DFT results

[r²SCAN] trigonal Li₃YSb₂ (space group P-3m1): ΔHf = -0.99 eV per atom